TiIrSi2 (P21/m), (001)-plane biaxial strain: +1% | r²SCAN | volume 14.3 Å³ per atom